First-principles data

formula  symmetry  system  theory  remark  ⁶⁹Ga quadrupole coupling constant [MHz]  spin-up minus spin-down electron count in the atom's Voronoi cell [electrons]
wurtzite GaN  P63mc  Ga on N's site, charge +3, spin 1/2, about Cs symmetry, nucleus: Ga with 3 N at 1.89 Å, 3.38 Å from the atom with the most spin  DD-PBE0 on HSE06 geometries  this charge is never the stable one  88.9  0.036